Computed values

We ran GGA-PBE on the ordered ZnS0.6Se0.4 (11-20) surface (R3m) (t_film = 5.7 Å) and found that its electron affinity is 3.41 eV.

When an isolated sheet of ZrSSe (P3m1) (N = 3 layers) is calculated with HSE06@PBE (remark: doubtful: differences from other cells or methods may come from unequal k-meshes, smearings or other settings), the electron affinity is 4.92 eV.

When the AlGaNP (11-20) surface (R3m) (t_film = 5.3 Å) is calculated with GGA-PBEsol, the electron affinity is 4.69 eV.

In experiments on ZrO2 (phase not stated), the electron affinity is 2.5 eV. We ran DFT-LDA on the anatase-type ZrO2 (001) surface (t_film = 10.8 Å) and found that its electron affinity is 3.32 eV.

We ran PBE+D3(BJ) on an isolated sheet of CdI2 (R3m) (N = 2 layers) and found that its electron affinity is 3.95 eV.

When an isolated sheet of tetradymite Bi2Te2S (N = 2 layers) is calculated with r2SCAN+D3(BJ), the electron affinity is 4.51 eV.

When the (010) surface of CaMgC2N4 (C2/m) (6.9 Å film) is calculated with GGA-PBEsol, the electron affinity is 1.70 eV.

We ran r2SCAN+D3(BJ)-ATM on the BSbO4 (110) surface (I41/amd) (t_film = 6.7 Å) and found that its electron affinity is 6.34 eV.